Formula, Symmetry, Functional, Result
intermetallic SrMg3, R-3m, r2SCAN, imaginary part of the interband dielectric function at 3 eV 4.8; imaginary part of the interband dielectric function at 5 eV 1.5
Cm2Ti2O5S2, I4/mmm, r2SCAN, mn* parallel to the (001) plane 0.63 m0
strontium zinc germanide (Sr3Zn3Ge2), Cmcm, r2SCAN, "Drude plasma energy ħΩ_p 2.09 eV; root-mean-square Fermi velocity 3.51 ×10⁵ m/s; λ × ρ0 42.1 ×10⁻¹⁶ Ω m²; ωp,min 1.45 eV; maximum plasma energy ħω_p 2.87 eV; ρ0λ along the best axis 23.3 ×10⁻¹⁶ Ω m²"
intermetallic TaCoNi14, Amm2, r2SCAN, volume per atom 11 Å³/atom
intermetallic CaIr6Al12, R-3m, r2SCAN, computed Eg (with SOC) 0.00 eV
Sc3RhPdGa3Ge, P-6, r2SCAN, second-order elastic constant C11 178 GPa; second-order elastic constant C12 73.0 GPa; second-order elastic constant C13 99.4 GPa; second-order elastic constant C33 142 GPa; second-order elastic constant C44 68.3 GPa
K2TlGeBr5, Cmc21, r2SCAN+rVV10, volume per atom 32 Å³/atom
C10H14N2O8P2Zn2, P21/c, r2SCAN+rVV10 shifted to the HSE06 gap, "direct optical absorption onset E_onset at 1 μm⁻¹ 4.21 eV; computed absorption onset energy minus bandgap 0.01 eV; direct optical absorption onset E_onset at 10 μm⁻¹ 4.60 eV; coefficient of direct absorption for 589 nm light 0.00 per μm; ideal solar cell efficiency η (thickness L = 0.5 μm, direct absorption) 0.0 %"
potassium copper rhodium fluoride (K3Cu2RhF9), P-3m1, r2SCAN, formation energy -2.3 eV per atom
C10H21ClN2O, P21, r2SCAN + SOC, spin splitting of the valence band 0.00 meV; magnitude of the conduction-band spin splitting 0.00 meV
intermetallic V4CrCo, P4/mmm, r2SCAN, dip position in the reflection spectrum 490 nm; dip reflectance 56 %
C6H4CrErNO6, P212121, r2SCAN+rVV10, second-order elastic constant C44 15.2 GPa; second-order elastic constant C55 11.9 GPa; second-order elastic constant C66 17.2 GPa
Ac3Cu2CmO8, P4mm, HSE06, computed smallest direct gap 1.21 eV
silver gold tantalum sulfide (AgAuTa2S4), P-3m1, r2SCAN, volume-normalized absorption cross section of a small nanosphere in water (400–700 nm) 11 μm²/μm³; volume-normalized absorption cross section of a small nanosphere in water (700–1350 nm) 3.7 μm²/μm³
SrMg8Ag4, I4/mmm, r2SCAN, formation energy -0.2 eV per atom
Ba2FeCmO6, Fm-3m, r2SCAN+U, dip position in the reflection spectrum 490 nm; dip reflectance 7 %